First-principles data

With one-shot HSE06 on r²SCAN+rVV10 orbitals and geometries, we obtain for an unsupported 6-cation-layer slab model of the rutile (P42/mnm) TiO2 (101) surface (2×1 cell, with 1 H2O taken up on each face per 50 Å² cell) (remark: not checked against measurements; these methods wrongly put other TiO2 phases below rutile) an energy relative to the bulk rutile (P42/mnm) phase and free H2O at 0 K of 178.7 meV per cation.